Computed values

Crystal & Space group & Method & Result \\
\hline
Pd3PtAg3 & #148 & r2SCAN & R at λ = 450 nm 57 %; R at λ = 550 nm 61 %; R at λ = 633 nm 63 %; R at λ = 650 nm 64 % \\
Zn2MnAl3S8 & #166 & r2SCAN & band center ε_3p − E_F of occupied S states -3.67 eV \\
Ta8Ni & #139 & r2SCAN & ΔE_f -0.02 eV atom⁻¹ \\
LaMg3Bi3 & #148 & r2SCAN+rVV10 shifted to the HSE06 gap & real part of the refractive index at 589 nm with the electric field perpendicular to c 4.70; refractive index along the c axis at 589 nm 4.09 \\
Na4CrSbO6 & #5 & r2SCAN+U shifted to the HSE06 gap & photon energy at which the direct absorption coefficient reaches 1 μm⁻¹ 4.84 eV; calculated absorption threshold measured from the band-gap energy 0.64 eV; photon energy at which the direct absorption coefficient reaches 10 μm⁻¹ 5.66 eV; linear absorption coefficient (direct transitions, 589 nm) 0.00 per μm; theoretical maximum power conversion efficiency of a 0.5 μm thick solar cell from direct absorption 0.0 % \\
Ca3Ag2Ga7 & #166 & r2SCAN & EFG tensor eigenvalue V_zz for Ag -3.02 ×10²¹ V/m²; asymmetry parameter of the electric field gradient at Ag 0.00 \\
BiGaAl2Se6 & C2/c & r2SCAN+rVV10 & EFG tensor eigenvalue V_zz for Bi 10.7 ×10²¹ V/m²; asymmetry parameter of the electric field gradient at Bi 0.27; absolute value of eQV_zz/h at the bismuth nucleus 109 MHz; maximum bismuth nuclear quadrupole resonance (NQR) frequency 18.1 MHz; EFG tensor eigenvalue V_zz for Ga -3.38 ×10²¹ V/m²; asymmetry parameter of the electric field gradient at Ga 0.59 \\
SrAl2P2 & #194 & r2SCAN & shear elastic modulus 49.2 GPa; Young's modulus 119 GPa; Poisson's ratio ν 0.21; mass per unit volume 2.96 g cm⁻³; bulk modulus −V(∂P/∂V) 69.1 GPa; universal elastic anisotropy (A_U) 0.02 \\
Nb5Mo4 & #139 & r2SCAN & niobium 4d density of states at the Fermi energy per eV per niobium atom 0.58; molybdenum 4d density of states at the Fermi energy per eV per molybdenum atom 0.41 \\
Nd2MgIrO6 & #14 & r2SCAN & abs(m_s) on Ir (SOC, no 4f moments) 0.27 μ_B \\
Rb2LiCrBr6 & #164 & r2SCAN+U+rVV10 & T_CW -13 K \\
GaGeAsSe & #156 & r2SCAN+rVV10 shifted to the HSE06 gap & long-wavelength refractive index 3.07; electronic dielectric constant 9.41; n(589 nm) 3.52; birefringence Δn at long wavelengths 0.099; 589 nm birefringence 0.145; photon energy at which the direct absorption coefficient reaches 1 μm⁻¹ 1.44 eV \\
C10H9NO4 & P-1 & r2SCAN+rVV10 & m_h* at 21° from [110] 1.5 m0; hole mass 6° off the c-axis 2.8 m0; m_h* at 15° from [1−10] 18 m0 \\
LaPt3Ge2 & #12 & r2SCAN & free-carrier plasma frequency 2.58 eV; rms Fermi velocity ⟨v_F²⟩^(1/2) 2.93 ×10⁵ m/s; bulk resistivity × electron mean free path 24.6 ×10⁻¹⁶ Ω m²; minimum unscreened plasma frequency 2.09 eV; largest principal plasma frequency 3.05 eV; resistivity scaling figure of merit ρλ for the best axis 18.9 ×10⁻¹⁶ Ω m² \\
Na-ordered P2-NaCo2O4 & #59 & r2SCAN+U & first-order pressure coefficient of the electronic gap -6.0 meV/GPa; calculated ∂E_g/∂(ln V) 0.53 eV; calculated change in the smallest direct energy gap per unit volumetric strain 0.53 eV; d(log moment)/d(log volume) 1.11; bulk modulus −V(∂P/∂V) 87.5 GPa \\
Ba2Ni4Ga3Sn & P-4m2 & r2SCAN & imaginary part of the interband dielectric function at 3 eV 8.5; imaginary part of the interband dielectric function at 5 eV 5.3 \\
Cu(C2SO4F3)2·4H2O & #2 & r2SCAN+U+rVV10 & average Bader volume of Cu 9.5 Å^3; average Bader volume of H 1.9 Å^3; average Bader volume of C 4.2 Å^3; average Bader volume of S 5.4 Å^3; average Bader volume of O 16.8 Å^3; average Bader volume of F 14.8 Å^3 \\
Pt2ZrGa & #194 & r2SCAN & R at λ = 450 nm 51 %; R at λ = 550 nm 38 %; R at λ = 633 nm 37 %; R at λ = 650 nm 38 % \\
Na2Pb3UTe6 & C2/m & r2SCAN+rVV10 & VB1–VB2 splitting in the spin channel of the VBM 0.27 eV \\
C32H28F6N8O4Zn & #2 & r2SCAN+rVV10 & m_h* at 6° from [1−10] 15 m0; hole mass 9° off the c-axis 23 m0 \\
SrNi4In6 & #121 & r2SCAN & mean net atomic charge of Sr from Bader analysis 1.29 e; mean net atomic charge of Ni from Bader analysis -0.53 e; mean net atomic charge of In from Bader analysis 0.14 e \\
Cs2KRhF6 & Fm-3m & r2SCAN & B_0 41 GPa \\
La4InC & #63 & r2SCAN & La–C nearest-neighbor distance 2.46 Å; La–In nearest-neighbor distance 3.55 Å \\
HfVSe4 & #10 & HSE06 & calculated band gap 0.00 eV \\